Simulation summary

coincidence interface of Rh(111) with Ta-terminated WC-type TaN(0001), matched at 16:13 surface cells, rotated by 13.9°, TaN strained by 1.5% and 1.5% by r²SCAN+rVV10 (remark: the same calculation in r2SCAN missed its lab check; an idealized interface; its electronic or magnetic state is unsure) => thermodynamic work of adhesion 6.51 J/m^2